First-principles data

With HSE06 with independent particles, at long wavelengths, we obtain for CsSrCl3 in Pnma (wavelength: 589) a long-wavelength refractive index (HSE06-IPA) of 1.60 and a Δn(ω→0) (IPA on HSE06 bands) of 0.002.

Calculations on zircon-type ZrSiO4 (wavelength: 589) with HSE06 with independent particles, at long wavelengths yield a long-wavelength refractive index (HSE06-IPA) of 1.87 and a Δn(ω→0) (IPA on HSE06 bands) of 0.056. In the lab, it shows a refractive index of 1.94 (zircon, at 589 nm, mean over optical directions) and a size of the birefringence of 0.059 (zircon, at 589 nm, high type).

Calculations on monoclinic zirconium(IV) molybdate in C2/m, monoclinic (wavelength: 589) with HSE06 with independent particles, at long wavelengths yield a long-wavelength refractive index (HSE06-IPA) of 1.97 and a Δn(ω→0) (IPA on HSE06 bands) of 0.058.

With HSE06 with independent particles, at long wavelengths, we obtain for Ag2PdPt3S8 in P2/m (wavelength: 589) a long-wavelength refractive index (HSE06-IPA) of 3.57 and a Δn(ω→0) (IPA on HSE06 bands) of 0.392.